Calculations on the titanium gold tin nitride Ti4AuSnN2 (P-6m2) with DFT (r2SCAN) yield a real dielectric function ε1(633 nm) of 4.6 and an Im(ε) at 633 nm of 23.